DFT results

We ran DFT-PBEsol on Ti2HfSr3O9 in P-3m1, no. 164 (+3% (0001) biaxial strain) and found that its lattice strain Δd/d_0 of the (0001) planes is -2.023 %.
We ran DFT-PBE on Rh2Ir in P-3m1, no. 164 (-2.4% (0001) biaxial strain) and found that its lattice strain Δd/d_0 of the (0001) planes is 1.312 %.
We ran PBE+D3(BJ) on WSTe in P-6m2 (-2.4% biaxial strain in the (0001) plane) and found that its lattice strain Δd/d_0 of the (0001) planes is 0.920 %.
We ran DFT-PBE on AlB2-type yttrium diboride (-1% (0001) biaxial strain) and found that its lattice strain Δd/d_0 of the (0001) planes is 0.480 %.
We ran DFT-PBE on CdZn5S6 in P3m1 (+1% biaxial strain in the (0001) plane) and found that its lattice strain Δd/d_0 of the (0001) planes is -0.602 %.
We ran DFT-PBE on ordered Ta0.5Nb0.5Co2 in P-3m1, no. 164 (+1% (0001) biaxial strain) and found that its lattice strain Δd/d_0 of the (0001) planes is -0.737 %.
We ran DFT-r2SCAN on Mo6SbS8 in R-3, no. 148 (+3% (0001) biaxial strain) and found that its lattice strain Δd/d_0 of the (0001) planes is -1.285 %.
When Ta5N6 in P63/mcm, no. 193 (+1% (0001) biaxial strain) is calculated with DFT-PBEsol, the lattice strain Δd/d_0 of the (0001) planes is -0.654 %.
We ran DFT-PBE on GaAl2N3 in P3m1 (-2% biaxial strain in the (0001) plane) and found that its lattice strain Δd/d_0 of the (0001) planes is 0.986 %.
When vanadium sesquioxide (V2O3) in R-3m, no. 166 (+1.6% (0001) biaxial strain) is calculated with DFT-PBEsol, the lattice strain Δd/d_0 of the (0001) planes is -3.615 %.
When zinc sulfide (ZnS) in P63mc, no. 186 (+3% (0001) biaxial strain) is calculated with DFT-PBEsol, the lattice strain Δd/d_0 of the (0001) planes is -1.765 %.
We ran PBE+D3(BJ) on Bi2TeI in R-3m, no. 166 (-1.5% (0001) biaxial strain) and found that its lattice strain Δd/d_0 of the (0001) planes is 1.922 %.
We ran DFT-PBEsol on Mg2GeSiO6 in R3, no. 146 (+2% (0001) biaxial strain) and found that its lattice strain Δd/d_0 of the (0001) planes is -0.983 %.
When InGaAl2O6 in R3 (-1.2% biaxial strain in the (0001) plane) is calculated with DFT-PBEsol, the lattice strain Δd/d_0 of the (0001) planes is 0.854 %.
We ran DFT-PBE on In3NPAs in P3m1, no. 156 (+3% (0001) biaxial strain) and found that its lattice strain Δd/d_0 of the (0001) planes is -1.825 %.
When hexagonal Ta5Si3 in P63/mcm (-2% biaxial strain in the (0001) plane) is calculated with DFT-PBE, the lattice strain Δd/d_0 of the (0001) planes is 1.283 %.
We ran DFT (LDA) on AlIn5As6 in P3m1, no. 156 (-2.25% (0001) biaxial strain) and found that its lattice strain Δd/d_0 of the (0001) planes is 1.455 %.
We ran DFT-PBEsol on V2Hf3N5 in R-3m, no. 166 (+2% (0001) biaxial strain) and found that its lattice strain Δd/d_0 of the (0001) planes is -1.714 %.
We ran DFT-PBEsol on Ag3AsSe3 in R3c, no. 161 (+1% (0001) biaxial strain) and found that its lattice strain Δd/d_0 of the (0001) planes is -1.443 %.
When GaAlNAs in P3m1 (-2% biaxial strain in the (0001) plane) is calculated with DFT-PBEsol, the lattice strain Δd/d_0 of the (0001) planes is 1.278 %.
We ran DFT-r2SCAN on hcp lanthanum in P63/mmc, no. 194 (+1.6% (0001) biaxial strain) and found that its lattice strain Δd/d_0 of the (0001) planes is -0.799 %.
When Hg2Sb2Te5 in P-3m1, no. 164 (+1% (0001) biaxial strain) is calculated with PBE+D3(BJ), the lattice strain Δd/d_0 of the (0001) planes is -1.392 %.
We ran DFT-PBE on Ti4CN3 in R-3m, no. 166 (-1.5% (0001) biaxial strain) and found that its lattice strain Δd/d_0 of the (0001) planes is 0.922 %.
We ran DFT-PBEsol on CuCo2 in P-3m1, no. 164 (+2% (0001) biaxial strain) and found that its lattice strain Δd/d_0 of the (0001) planes is -1.109 %.